First-principles data

| Compound | Space group | Theory | Net magnetic moment [μB per atom] |
|---|---|---|---|
| multilayer Ti2CO2 MXene | - | r2SCAN+rVV10 | 0.00 |
| orthorhombic barium zirconium selenide | Cmc2_1 | r2SCAN+rVV10 | 0.00 |
| monoclinic BaAc3Au4 | Pm | r2SCAN+rVV10 | 0.00 |
| cubic LiTe2 | Pa-3 | GGA-PBE | 0.00 |
| orthorhombic Li4Sr3Sb4 | Immm | r2SCAN+rVV10 | 0.00 |
| tetragonal HfGeSe | P4/nmm | r2SCAN+rVV10 | 0.00 |
| Sr3Ni6Zn2Ge | P-3m1 | r²SCAN | 0.00 |
| cubic K2UZrO6 | Fm-3m | GGA-PBEsol | 0.00 |
| trigonal indium(III) selenide | P-3m1 | HSE06+D3 | 0.00 |
| rhombohedral RbC4H | R-3m | r2SCAN+rVV10 | 0.00 |
| orthorhombic La7Ge2As5 | Cmmm | r2SCAN+rVV10 | 0.00 |
| MgGaSn | F-43m | GGA-PBEsol | 0.00 |
| tetragonal Ni2Be4P | P4/mmm | r²SCAN | 0.00 |
| monoclinic CsGeH3 | Cm | r2SCAN+rVV10 | 0.00 |
| tetragonal ScCu2Si2 | I4/mmm | r2SCAN+rVV10 | 0.00 |
| L12 TaIr3 | Pm-3m | r²SCAN | 0.00 |